{"compound": "w-AlN:Gd with Gd at 41.7% of cation sites", "system": "0 GPa, one Al28Gd20N48 quasirandom supercell, spatially uniform +P to −P switching through P6_3/mmc", "method": "LDA", "c-axis spontaneous polarization, half the polarization change on switching [μC/cm²]": 102.6}
{"compound": "amorphous InGaZnO4 with a low mass density of 4.75 g cm⁻³", "system": "In atom (bonded to 5 O; 3.73 Å from the defect) at interstitial H (charge -1; as H on metal; nearest metals Ga at 1.5 Å, In at 3.0 Å, Ga at 3.2 Å, Ga at 3.4 Å and Ga at 3.5 Å)", "method": "HSE06 on r2SCAN geometries", "remark": "such values missed their lab check, which had only other elements; a learned potential made the glass; usually not the lowest form at this charge", "quadrupole coupling constant C_Q of ¹¹⁵In [MHz]": 257}
{"compound": "Co cluster of 5 atoms on θ-TaN(0001) with the next N layer fully replaced by NH", "system": "not reacted with the substrate", "method": "GGA-PBEsol", "remark": "the same calculation in r2SCAN+rVV10 missed its lab check; rests on an intact structure that is metastable against reacting with the surface; an idealized termination; the flat form isn't level", "energy of the heaped or upright form less the flat-lying form [eV]": -3.99}
{"compound": "Si", "system": "Mo_i, charge 0, atom: Si with 4 Si at 2.33 to 2.40 Å and 1 Mo at 2.43 Å, 2.4 Å from the defect", "method": "PBEsol ΔSCF on r2SCAN geometries", "remark": "such values missed their lab check; one k-point can split like atoms by about 0.3 eV; the frozen core may make Si's shifts 10 to 20% too large", "Si 2p XPS chemical shift relative to the defect-free host [eV]": 0.24}
{"compound": "a-SiBCN containing 8 at.% H (Si28B24N54C8H10 cell)", "system": "reaction B-C + HF → B-F + H-C of one molecule with one B-C bond, at one 1.59 Å bond picked for a low transition state, with the attacked B bonded to 2 N and 1 C, and the leaving C to 3 B and 1 Si at angles of 99°, 116° and 126° to the bond, at the transition state", "method": "r2SCAN+rVV10", "remark": "the glass is a bond-switching model", "imaginary frequency (rest of the glass fixed) [cm⁻¹]": 715, "leaving-group distance d(B–C_lg) at the attacked B [Å]": 1.72, "interatomic distance from the attacked B center to the F of the reacting molecule [Å]": 1.99, "separation between the incoming molecule's F and the transferred H [Å]": 1.20, "internuclear distance r from the migrating H to the leaving-group C [Å]": 1.35}
{"compound": "hydroxylated (-111) surface of monoclinic HfO2 with 2.3 terminal OH/nm² and 2.3 bridging OH/nm²", "system": "band of the bend of OH bonded to Hf (one mode per cell) at the reacting site before the step O-H* + ZnEt2 → O-ZnEt* + C2H6, lateral cell size 1.3 nm²", "method": "r2SCAN+rVV10", "remark": "such values missed their lab check in r2SCAN+rVV10", "harm. freq. [cm⁻¹]": 690}
{"compound": "atomic Si adlayer on Cu(111)", "system": "simulation cell of 0.9 nm² in the surface plane", "method": "r2SCAN+rVV10//rev-vdW-DF2", "remark": "at best metastable in rev-vdW-DF2", "mean energy of formation per adsorbate from SiH4(g) and H2(g) at 15.5 per nm² [eV]": -0.26, "mean energy of formation per adsorbate from SiH4(g) and H2(g) at 16.6 per nm² [eV]": -0.17, "mean energy of formation per adsorbate from SiH4(g) and H2(g) at 17.7 per nm² [eV]": -0.08}
{"compound": "wurtzite AlN", "system": "Bi on Al's site, charge +2, no free-carrier scattering, 1e20 defects/cm³", "method": "PBEsol (partly with r2SCAN force constants) + T-matrix and Boltzmann transport", "remark": "the same calculation in r2SCAN missed its lab check on dopants that give free carriers; the defect's scattering is probably a little low; from a small supercell, whose images affect the defect strongly", "average inverse relaxation time for phonon-defect scattering at 2 THz [ns⁻¹]": 23, "average inverse relaxation time for phonon-defect scattering at 3 THz [ns⁻¹]": 790, "average inverse relaxation time for phonon-defect scattering at 4 THz [ns⁻¹]": 150, "average inverse relaxation time for phonon-defect scattering at 6 THz [ns⁻¹]": 67, "average inverse relaxation time for phonon-defect scattering at 8 THz [ns⁻¹]": 110, "average inverse relaxation time for phonon-defect scattering at 12 THz [ns⁻¹]": 110}
{"compound": "the reaction Ir(CH2CHCHCH2)* → Ir* + CH2CHCHCH2* on Ir(111)", "method": "rev-vdW-DF2", "remark": "this method puts whole depositions too far uphill", "reaction energy for separately adsorbed reactants and products [eV]": 0.42}
{"compound": "antipolar Pbca HfO2 co-doped with 12.5% Al and 6.25% Ge on the cation sublattice and charge-compensated by 3.12% vacancies on the O sublattice", "system": "fully relaxed, single Hf26Al4Ge2O62 SQS", "method": "GGA-PBEsol", "remark": "not checked against measurements; the polar phase is strongly distorted", "E − E_Pca2_1 [meV per formula unit]": 3.1}
{"compound": "zinc-blende GaAs", "space_group": "F-43m", "system": "vacancy of As next to interstitial H, in its lowest form at each charge", "method": "DD-r2SCAN", "relaxation volume in charge state +2 with the Fermi level at the valence band maximum [Å³]": 12.1, "relaxation volume in charge state +2 with the Fermi level at the conduction band minimum [Å³]": 48.4, "rate of change of the formation energy with equibiaxial tensile strain in (001), charge +2, Fermi level at the top of the valence band [meV/%]": -65, "minimum ∂E_form/∂ε over orientations, uniaxial tension along [110] with lateral relaxation, charge state +2, Fermi level at Ev [meV/%]": -37, "max. dE_f/dε over orientations (uniaxial stress ∥ [110], tensile ε > 0, q = +2, EF = E_VBM) [meV/%]": -27}
{"compound": "single Co atom on free-standing pristine h-BN monolayer", "method": "r2SCAN+rVV10", "remark": "not checked against measurements; assumes that the spin changes freely", "trans-sheet penetration energy barrier measured from the as-landed position [eV]": 5.49}
{"compound": "Mo3Si", "space_group": "Pm-3n, cubic", "system": "H_i, alternative low-energy configuration, H coordinated to 1 Si and 3 Mo, 1.63 Å from the closest Si site of the defect-free lattice", "method": "r²SCAN", "remark": "rough, from a coarse k-mesh", "relaxation volume ΔV_rel [Å³]": 3.2}
{"compound": "amorphous mixed oxide of indium, gallium and zinc in the atomic proportions 4:2:3", "system": "O atom (bonded to 2 In, 1 Ga and 1 Zn; 3.73 Å from the defect) at interstitial H (charge -1; as H on metal; nearest metals In at 1.8 Å, In at 2.0 Å, Ga at 2.1 Å, In at 2.6 Å and In at 3.5 Å)", "method": "r²SCAN", "remark": "such values missed their lab check; a learned potential made the glass; usually not the lowest form at this charge", "oxygen-17 quadrupolar coupling C_Q [MHz]": 2.60, "asymmetry ηQ of the quadrupole coupling tensor": 0.31}
{"compound": "interstitial H near the interface of SiO2 on the polar faces of 4H-SiC", "system": "0.3 Å into the amorphous SiO2 from interface 2, the C face, (000-1), of 4H-SiC against SiO2, bonded to 1 C + 1 Si at charge +1, bonded to 1 Si at charge -1, Fermi level at the VBM of 4H-SiC, against H2 molecules", "method": "r²SCAN", "remark": "one site in one model; not converged with the cell's size; its depth differs with its charge; not checked against measurements", "formation energy (q = -1) [eV]": 3.49}
{"compound": "Mo", "space_group": "Im-3m, cubic", "system": "mixed 1/2⟨111⟩ dislocation (character angle 71°) with an S interstitial, dislocation with b = 1/2⟨111⟩ lying along ⟨111⟩ in the (110) slip plane, defect–image distance 8.1 Å along the line", "method": "GGA-PBEsol", "remark": "the same calculation in r2SCAN missed its lab check in other metals", "defect–dislocation binding energy, positive for attraction [eV]": 4.75}
{"compound": "a-GaZnO (Ga:Zn = 1:5)", "system": "O atom (bonded to 1 Ga and 3 Zn; 2.44 Å from the defect) at an O vacancy holding one H (charge -1; as H on metal; the missing O was bonded to 2 Ga and 1 Zn; nearest metals Ga at 1.7 Å, Zn at 1.8 Å, Ga at 2.5 Å, Zn at 3.1 Å and Zn at 3.3 Å)", "method": "r²SCAN", "remark": "such values missed their lab check; a learned potential made the glass; metals trap two of the electrons, and in HSE06 such forms are almost never as stable as charge +1; the sign means little, as η is near 1", "oxygen-17 quadrupolar coupling C_Q [MHz]": 3.14, "asymmetry ηQ of the quadrupole coupling tensor": 0.94}
{"compound": "RhSi", "space_group": "Pnma, orthorhombic", "system": "freestanding [010]-oriented nanowire, 0.75 nm in diameter,, 10 atoms per unit cell, composition Rh5Si5", "method": "RPBE on rescaled r2SCAN geometries", "remark": "this method missed its lab check on elements' work functions", "WF [eV]": 4.18}
{"compound": "gas-phase dissociative ionization e⁻ + Si(vinyl)2 → Si(vinyl)⁺ + C2H3 + 2 e⁻", "method": "ωB97M-V//ωB97X-D3(BJ)", "remark": "not checked against measurements", "thermochemical threshold at 0 K [eV]": 10.25}
{"compound": "dissociative electron ionisation of an isolated LaO(OH) molecule into LaO⁺, neutral OH and 2 outgoing electrons", "method": "PBE0-D3(BJ)//ωB97X-D3(BJ)", "remark": "not checked against measurements", "thermochemical threshold at 0 K [eV]": 9.89}
{"compound": "bare CoSi2(111) slab whose topmost trilayer is Si–Co–Si", "system": "surface Co atom (bonded to 7 Si, and to Ta of the adsorbate; 0.2 Å below the adsorbate-free surface's top heavy atom) beside reacted Ta(NMe2)5 (split into C8H24N4Ta (on Co and Si) and C2H6N (on Si)), adsorption density 0.91 nm⁻²", "method": "r2SCAN+rVV10", "remark": "other products may be lower", "d_min(Co–Si) [Å]": 2.24, "longest Co-Si bond distance [Å]": 2.60, "d(Co–Ta_ads) [Å]": 2.77}
{"compound": "12.5 cat.% Si-doped tetragonal HfO2 (P42/nmc), dopants filling adjacent cation planes in turn normal to the polar-phase b axis", "system": "supercell of Hf28Si4O64, σij = 0 for all components", "method": "r²SCAN", "remark": "the same calculation in r2SCAN+rVV10 missed its lab check; the monoclinic phase is strongly distorted", "ΔE relative to the monoclinic phase [meV per formula unit]": 10.1}
{"compound": "gaseous MoSCl2⁻", "system": "quartet, anion of: dichlorosulfidomolybdenum", "method": "ωB97X-D3(BJ)", "zero-point energy EZP [eV]": 0.095}
{"compound": "the reaction CH2CHCHCH* + O* → CH2CHCHC* + OH* on Rh(111)", "method": "rev-vdW-DF2", "remark": "this method missed its lab check", "ETS − EIS, with the reactants adsorbed separately as the initial state [eV]": 1.29}